First-principles data

Within PET-OMat-S (machine-learned potential), Ag3TaS2Te2 [C2] (remark: without LO-TO splitting) is found to have a highest zone-center phonon frequency of 382 cm⁻¹.
Within hybrid DFT (HSE06), TlK₄CuO₂S [P4/mmm, #123] (remark: without LO-TO splitting) is found to have a highest zone-center phonon frequency of 605 cm⁻¹.